Simulation summary

We ran DFT-r2SCAN on ScAl4As5 (I-4) and found that its lowest optical phonon at the zone centre (negative if imaginary) is 99.03 cm⁻¹.

When Pd2CoAu (P4/mmm) is calculated with DFT-PBEsol, the lowest optical phonon at the zone centre (negative if imaginary) is 83.99 cm⁻¹.

We ran DFT-HSE06 on PtAu2Cu (Cmmm) and found that its lowest optical phonon at the zone centre (negative if imaginary) is 45.47 cm⁻¹.

We ran DFT-r2SCAN on NaLiCuPS4 (I-4) (+1.6% biaxial strain in (001), no Poisson relaxation) and found that its lowest optical phonon at the zone centre (negative if imaginary) is 75.61 cm⁻¹, its mean electronic relative permittivity is 4.998, its long-wavelength refractive index (mean over directions) is 2.236 and its birefringence (extraordinary less ordinary index) is 0.004.

We ran DFT-PBEsol on Co4P4SeS3 (R3) and found that its lowest optical phonon at the zone centre (negative if imaginary) is 178.5 cm⁻¹, its mean electronic relative permittivity is 21.14 and its long-wavelength refractive index (mean over directions) is 4.598.

When Sn2TiS3Se3 (P3m1) is calculated with rVV10, the lowest optical phonon at the zone centre (negative if imaginary) is -61.65 cm⁻¹.

We ran DFT-HSE06 on ordered GaP0.25As0.5Sb0.25 (I-4) ([110] axis strained uniaxially by -1%) and found that its lowest optical phonon at the zone centre (negative if imaginary) is 78.86 cm⁻¹.

When Ga3AsSb2 (Pmm2) is calculated with DFT-PBEsol, the lowest optical phonon at the zone centre (negative if imaginary) is 43.99 cm⁻¹, the mean lattice thermal conductivity at 300 K is 16.08 W/(m K) and the mean lattice thermal conductivity at 300 K with a single isotope of each element is 16.31 W/(m K).

When RbBaSb (P4/nmm) is calculated with DFT-r2SCAN, the lowest optical phonon at the zone centre (negative if imaginary) is 43.31 cm⁻¹, the mean lattice thermal conductivity at 300 K is 1.331 W/(m K), the lattice thermal conductivity across the c axis at 300 K is 1.481 W/(m K), the lattice thermal conductivity along the c axis at 300 K is 1.032 W/(m K) and the mean lattice thermal conductivity at 300 K with a single isotope of each element is 1.335 W/(m K).

We ran r2SCAN+D3(BJ) on TiMoS3Se (P3m1) ([11-20] axis strained uniaxially by +1.5%) and found that its lowest optical phonon at the zone centre (negative if imaginary) is 29.01 cm⁻¹.

When Ni2Ag3 (R-3m) (in the Pt2Ag3 lattice) is calculated with EAM (force field), the lowest optical phonon at the zone centre (negative if imaginary) is 35.99 cm⁻¹.

When Zr3Ti6CN2 (C2/m) is calculated with DFT-r2SCAN, the lowest optical phonon at the zone centre (negative if imaginary) is 119.5 cm⁻¹.